MgO (magnesium monoxide) (Fm-3m), boron-boron pair (B(Mg)–B(Mg)), charge -1, C2v symmetry by r2SCAN => bond length B-O (the 2nd shortest at the defect) 1.447 Å, bond length B-O (the shortest at the defect) 1.445 Å, net spin moment 1 μB